Calculated properties

formula	symmetry	method	result
Fe3CoGa	Cm	r2SCAN + spin-orbit coupling	magnetocrystalline anisotropy K 0.22 MJ/m³; E_MCA 0.021 meV per magnetic atom; anisotropy field 0.30 T; magnetic hardness parameter √(K/(μ₀M_s²)) 0.28; theoretical maximum energy product 370 kJ/m³; total spin magnetisation (μ₀M_spin) 1.85 T
Ba2LaRuO6	R-3, no. 148	r2SCAN + spin-orbit coupling	magnetocrystalline anisotropy K 0.087 MJ/m³; E_MCA 0.085 meV per magnetic atom